{"formula": "YbPb", "sg": "P4/mmm", "xc": "r2SCAN+U", "energy of the trivalent state relative to the divalent state [eV per ion]": 0.88, "relative volume decrease for the 2+ → 3+ valence transition [%]": 8.5}